Σ59 (7-13)[11-2] symmetric tilt grain boundary in rock-salt ZrN | DFT-PBEsol (remark: not checked against measurements) | grain boundary energy 2.514 J/m²
(10-14) twin–matrix interface in WC-type WC | RPBE (remark: not checked against measurements) | grain boundary energy 3.012 J/m²
(032) twin in C54-type TiSi2, axis convention a < b < c (shortest to longest) | RPBE (remark: not checked against measurements) | grain boundary energy 1.105 J/m²
Σ11 (441)/(-2-25)[1-10] asymmetric tilt grain boundary in fcc Al | DFT-r2SCAN (remark: this method missed its lab check; a lower structure may exist) | grain boundary energy 0.535 J/m² | areal excess volume 0.37 angstrom